First-principles data

| crystal | space group | case | theory | remark | result |
|---|---|---|---|---|---|
| a-InGaZnO (In:Ga:Zn = 10:1:1) | - | mean spectrum of 8 random O atoms, undefected host, quenched structure no. 1, broadening width 1 eV, energies corrected to reproduce the experimental peak in ZnO | r2SCAN with a full core hole | such values missed their lab check; a learned potential made the glass | oxygen K-edge XAS onset (0.25 Mb cross-section threshold) 531.47 eV; center of mass of the O K-edge XAS spectrum between 528 and 548 eV 538.28 eV; oxygen K-edge absorption peak energy (1st of 2 peaks) 533.3 eV; position of the 2nd of 2 oxygen K-edge absorption peaks 538.2 eV |
| gas-phase silylation Ru(EtCp)2 + SiH4 → Ru(EtCp)(SiH3) + EtCpH | - | EtCpH: 1-ethylcyclopentadiene | transition-state theory with Eckart tunneling on r2SCAN-D4//ωB97X-D3(BJ) | not checked against measurements; in ωB97M-V at 300 °C it's limited by the products' separation, so only an upper bound | base-10 logarithm of the limiting high-pressure rate constant k∞ in cm³ molecule⁻¹ s⁻¹ at 100 °C -45.8; base-10 logarithm of the limiting high-pressure rate constant k∞ in cm³ molecule⁻¹ s⁻¹ at 200 °C -37.3; base-10 logarithm of the limiting high-pressure rate constant k∞ in cm³ molecule⁻¹ s⁻¹ at 300 °C -31.8; base-10 logarithm of the limiting high-pressure rate constant k∞ in cm³ molecule⁻¹ s⁻¹ at 400 °C -27.9 |
| a-InGaZnO (In:Ga:Zn = 5:1:3) | - | O atom (bonded to 4 In at 2.15 to 2.39 Å), quenched, defect-free, sample ID 4 | r2SCAN with semicore states | such values missed their lab check; a learned potential made the glass; the sign means little, as η is near 1 | ¹⁷O quadrupolar coupling constant C_Q -2.58 MHz |
| reaction RhClBr2(g) + e⁻ → RhBr2(g) + Cl⁻(g) | - | - | r2SCAN-D4//ωB97X-D3(BJ) | not checked against measurements; a ground state's spin is unsure | thermochemical threshold Eth(0 K) -1.15 eV |
| a 4-layer stack of WS2 in AbA BcB AbA BcB stacking | - | sites lettered from the bottom, anions in capitals | LDA | not checked against measurements | unit-cell parameter frozen at the single-layer value 3.131 angstrom; ΔV (top vacuum − bottom vacuum) -80.5 mV; 2D electric polarization along the upward surface normal -0.713 pC/m |
| gas-phase dissociation V(NMe2)4⁺ → V(NMe2)3⁺ + NMe2 | - | - | ωB97M-V//ωB97X-D3(BJ) | not checked against measurements | fragmentation energy at 0 K 2.82 eV |
| am-InGaZnO4 with a surface OH concentration of 6.9 per nm² | - | surface O atom (bonded to Zn and Ga, and to C of the adsorbate; 0.5 Å below the adsorbate-free surface's top heavy atom) beside intact adsorbed C2H4, adsorbed at an areal density of 0.86/nm² | r2SCAN on r2SCAN+rVV10 geometries | one small patch, and a learned potential made the glass; the surface is metastable, as it has a lower form; a bond of the surface opens | O Bader charge (ground state) -1.20 e; Bader charge on O in the core-hole state, including the charge of the hole -0.73 e |
| (2×1)-reconstructed Si(100) surface with each dimer atom capped by a single H | - | etch step (*Si)2(*SiH)SiF + HF(g) + H2O(g) → (*Si)(*SiH)SiF2 + *SiH + H2O(g) (HF breaking the Si-Si back bond, with H2O as the proton's relay; biaxially strained by -2%), in-plane cell area of 1.14 nm² | r2SCAN+rVV10 | - | change in supercell dipole along the outward surface normal, from the pre-reaction surface to the post-reaction surface free of gaseous products -0.10 e Å |
| carbon-alloyed rutile TiO2 containing 1 C in place of Ti per 8 formula units | - | stress-free, space group Cm, the ideal rutile cell's axes a ≤ b | PBEsol | not checked against measurements | lattice parameter along the a axis 4.623 angstrom; cell parameter along the b axis 4.688 angstrom; unit cell parameter c 2.917 angstrom; cell volume divided by the number of formula units 31.60 Å³; maximum lattice angle deviation from 90° 1.4 ° |
| gas-phase ion-pair dissociation e⁻ + CH2(SiCl3)2 → SiCl3CHSiCl3⁺ (rearranged) + H⁻ + e⁻ | - | parent molecule: bis(trichlorosilyl)methane | CCSD(T)//ωB97X-D3(BJ) | not checked against measurements | thermochemical threshold Eth(0 K) 12.30 eV |
| HCHO(ads) → HCO(ads) + H(ads) on the Ru(0001) surface | - | - | RPBE//rev-vdW-DF2 | - | Ea from the adsorbed reactant 0.14 eV; ETS − E(gas-phase reactant) -0.45 eV |
| ordered Hf0.5Zr0.5O2 | Pc | hydrogen-carbon pair (H_i–C_O), polar orthorhombic phase, Hf and Zr in alternate (001) planes, charge -1, on the O site with 2 Hf at 2.12 to 2.24 Å and 2 Zr at 2.15 to 2.26 Å, atom: Hf with 6 O at 2.04 to 2.27 Å, 1 C at 2.18 Å and 1 H at 2.18 Å, 2.2 Å from the defect | HSE06 ΔSCF on r2SCAN geometries | such values missed their lab check, which had only other elements; the frozen core may make Hf's shifts 10 to 20% too large | change in hafnium 4f binding energy from its perfect-crystal value -0.76 eV |
| electron-impact ion-pair formation from gas-phase V(OH)2 yielding V(OH)⁺ and OH⁻ | - | - | B2GP-PLYP-D3(BJ)//ωB97X-D3(BJ) | not checked against measurements | thermochemical threshold Eth(0 K) 10.26 eV |
| a parallel bilayer of WSe2 in AbA BcB stacking | - | sites lettered from the bottom, anions in capitals, in an applied vertical field D/ε0, positive upward, atoms held fixed | r2SCAN+rVV10 | not checked against measurements | clamped-ion out-of-plane polarizability per unit area over ε_0 (derivative of the potential step with respect to the field) 11.07 angstrom |
| gas-phase dissociative electron attachment e⁻ + GaMe2(vinyl) → GaMe(vinyl) + CH3⁻ | - | - | ωB97M-V//ωB97X-D3(BJ) | not checked against measurements | thermochemical threshold Eth(0 K) 3.21 eV |
| amorphous Al2O3 with 7.2 OH per nm² | - | reaction OH* + BuNH2 → C4H10N* + H2O (BuNH2 = butylamine), 1.11 nm² cell, gas at 10 Pa | transition-state theory on optB88-vdW//r2SCAN+rVV10 | r2SCAN+rVV10 missed its lab check on sticking probabilities; one patch of a glass that a learned potential made; the slab has a lower form | log10(r_net / s⁻¹) per site at 150 °C, competing reactions neglected -6.6; log10(r_net / s⁻¹) per site at 250 °C, competing reactions neglected -2.4; log10(r_net / s⁻¹) per site at 350 °C, competing reactions neglected -0.5; log10(r_net / s⁻¹) per site at 450 °C, competing reactions neglected -0.4 |
| Si(100)-(2×1), with one Cl on each dimer atom versus methylated amorphous SiO2 (a model of SiOCH), with 2.8 Si-CH3 and 1.4 OH per nm² | - | initial uptake of tricarbonyl(2,3-dimethylbutadiene)ruthenium with no inhibitor, precursor partial pressure 10 Pa | transition-state theory on HSE06-D3(BJ)//r2SCAN+rVV10 (no better than guessing on published processes) | r2SCAN+rVV10 missed its lab check on sticking probabilities; first steps on ideal surfaces, not a film's selectivity; one patch of a glass that a learned potential made; the slab may have a lower form; this approach missed its lab check on selectivity; uptake on Cl-terminated Si may be too low; uptake on SiOCH may be too low | log10 of the uptake rate on Cl-terminated Si normalized to that on SiOCH at 150 °C -6.3 |
| copper (Cu) | Fm-3m | (211)-oriented surface, surface relaxed with 1×1 periodicity, 15.3 Å slab terminated at a 0.73 Å interplanar gap, Cu lying 1.29 Å inward of the highest surface atom | r2SCAN | - | out-of-plane displacement Δz from the bulk site (positive outward) 0.04 angstrom; magnitude of the lateral shift from the unrelaxed bulk position 0.03 angstrom; Bader charge -0.02 e; closest Cu–Cu separation 2.479 angstrom |
| Cu2O | Pn-3m | interstitial Fe | r2SCAN with HSE06 band edges | a lower state may be missing | zero-phonon line for electron capture in charge state +2 1.56 eV; lattice relaxation energy for electron capture by the +2 charge state 0.06 eV; PL FWHM (300 K, electron capture, initial charge +2) 0.13 eV |
| Pd grown pseudomorphically on V(110) | - | - | r2SCAN+rVV10 | this method missed its lab check on wetting; the slab's magnetism may be an artefact | energy per atom to bury the first monolayer beneath the top substrate layer 0.91 eV |
| near-interface N dangling bond back-bonded to two Si for Si3N4 on Si(001) | - | 4.3 Å into the amorphous Si3N4 from interface 2, total charge 0, reaction: N• + H2 → N-H + H | LC-ωPBE | one path at one site in one model; not checked against measurements | final-state energy, EFS, with the bare neutral dangling bond and H2 in the gas phase as the energy zero -0.28 eV; ΔE of reaction, isolated reactants to isolated products -0.54 eV |
| free pair of neutral fluorine and neon atoms | - | lowest state found, referenced to the free atoms | scalar-relativistic r2SCAN | not checked against measurements | pair interaction energy at an interatomic distance of 1.3 Å 5.747 eV; pair interaction energy at an interatomic distance of 1.4 Å 3.474 eV; pair interaction energy at an interatomic distance of 1.5 Å 2.078 eV; pair interaction energy at an interatomic distance of 1.6 Å 1.226 eV; pair interaction energy at an interatomic distance of 1.8 Å 0.401 eV; pair interaction energy at an interatomic distance of 2 Å 0.108 eV |
| random hcp Ru0.833Ir0.167 alloy | - | - | r2SCAN | - | cell length a 2.711 angstrom; lattice constant c 4.279 Å; ⟨r_Ir-Ir⟩, mean bond length 2.700 angstrom; Ir-Ru bond length (average) 2.686 angstrom; ⟨r_Ru-Ru⟩, mean bond length 2.678 angstrom |
| SiO2(101) surface (α-cristobalite) bearing 4.9 OH/nm² as single silanols | - | reaction O-MoCl4* + BH3 → O-MoHCl3* + BH2Cl (ligand swap with a co-reactant; following O-H* + MoCl5 → O-MoCl4* + HCl; the grafted Mo is bonded to one O of the surface), surface supercell of 1.63 nm² | transition-state theory on rev-vdW-DF2//r2SCAN+rVV10 | not checked against measurements; the products lie above the transition state | lg(k/s⁻¹), adsorbed state → TS, at 400 °C 8.7 |
| amorphous In-Zn oxide (In:Zn = 1:3) | - | O atom (bonded to 4 Zn; 3.11 Å from the defect) at an O vacancy (charge +2; the missing O was bonded to 2 In and 2 Zn; nearest metals In at 1.6 Å, Zn at 2.8 Å, In at 2.8 Å, Zn at 3.2 Å and Zn at 3.2 Å) | r2SCAN | such values missed their lab check; a learned potential made the glass; includes a lasting rearrangement of the glass | ¹⁷O quadrupolar coupling constant C_Q 3.17 MHz; quadrupolar asymmetry 0.74 |
| Ga-doped antipolar orthorhombic Pbca Hf0.5Zr0.5O2 with 18.8% Ga on the cation sites and 4.69% charge-compensating O vacancies on the O sites | - | fully relaxed, single Hf13Zr13Ga6O61 SQS | r2SCAN+rVV10 | - | mean Bader net atomic charge on gallium 1.99 e; mean Bader net atomic charge on hafnium 2.72 e; mean Bader net atomic charge on zirconium 2.68 e; mean Bader net atomic charge on oxygen -1.35 e |
| clean NiAl(110) surface | - | O atom (bonded to H and C, and to Al of the surface) of intact adsorbed MeOH, adsorbed at an areal density of 1.08/nm² | r2SCAN ΔSCF on r2SCAN+rVV10 geometries | not checked against measurements | core-level O 1s binding-energy shift (relative to O bonded to H and C in gaseous MeOH, after adding the adsorbate-free surface's work function) -0.36 eV; initial-state part of the O 1s shift (relative to O bonded to H and C in gaseous MeOH, after adding the adsorbate-free surface's work function) 2.87 eV; final-state (screening) part of the O 1s shift (relative to O bonded to H and C in gaseous MeOH, after adding the adsorbate-free surface's work function) -3.23 eV |
| gas-phase reaction [Cu(OtBu)]2 → 2 Cu(OtBu) | - | - | ωB97M(2)//PBE0-D3(BJ) | not checked against measurements | dissociation enthalpy (T = 298 K) 250.4 kJ mol⁻¹ |
| a-InGaZnO (In:Ga:Zn = 1:4:1) | - | metal with the most spin at an O vacancy (charge +1) | r2SCAN | not checked against measurements; a learned potential made the glass; this method's Ga and In couplings were 30 to 70% too small in two measured radicals; the isotropic part lacks core polarization; such forms are almost never the stable ones | isotropic ¹¹⁵In hyperfine coupling (mean over 5 sites where that is In) 4968 MHz; lowest ¹¹⁵In Fermi contact hyperfine coupling over 5 sites where the metal in question is In 1869 MHz; ¹¹⁵In contact hyperfine constant (max over sites where that atom is In, N = 5) 8301 MHz; scatter (1σ) of the isotropic ¹¹⁵In hyperfine coupling (over 5 sites where that is In) 2560 MHz |
| oxygen substituting for nitrogen at the 180-degree domain wall on (21-30) in wurtzite AlN | - | wall: IDB*, kink spacing: 2½ cells, step: motion of these kinks, biaxial strain normal to polar axis: +2%, defect charge: +1, wall area per defect: 82 Å² | HSE06 on r2SCAN+rVV10 geometries | not checked against measurements; uncorrected for its images' field, which can attract the wall | defect–wall interaction energy, with attraction counted as positive 0.124 eV; absolute energy difference between the two domains 0.000 eV |
| polar tetragonal (P4mm) PbTiO3(001) slab between the (001) faces of two short-circuited platinum electrodes | - | 25 cation planes thick, ending in TiO2, fcc Pt strained to fit the film, abrupt single-domain model, planes counted from the interface that the polarization points away from | r2SCAN+rVV10 | not checked against measurements | plane-resolved DOS at E = EF in cation plane no. 13 1.1e-08 per eV per cation; plane-resolved DOS at E = EF in cation plane no. 14 2.1e-09 per eV per cation; plane-resolved DOS at E = EF in cation plane no. 15 1.3e-07 per eV per cation; plane-resolved DOS at E = EF in cation plane no. 16 3.5e-08 per eV per cation; plane-resolved DOS at E = EF in cation plane no. 17 2.2e-06 per eV per cation; plane-resolved DOS at E = EF in cation plane no. 18 7.3e-07 per eV per cation |
| unsupported (110) slab of rutile SnO2 (space group P42/mnm) containing 4 cation layers | - | +2% equibiaxial strain, adsorbate-free | r2SCAN+rVV10 | not checked against measurements | effective coordination number (ECoN) of cation layer 1, counted from the surface (average of the two surfaces) 5.3; effective coordination number (ECoN) of cation layer 2, counted from the surface (average of the two surfaces) 6.0 |